HSE06 hybrid DFT run on Zr4SeS3 (I4mm, no. 107) (remark: doubtful: it includes the strain energy of another functional's geometry) finished: mixing energy relative to ZrS and ZrSe in the P4/nmm structure = 12.95 meV atom⁻¹
SevenNet-0 (machine-learned potential) run on Cs4IrS4 (C2/m, no. 12) (remark: not the ground state; doubtful: it relaxed to a cell whose proportions differ from the given one's by over 8%) finished: bulk modulus B = 14 GPa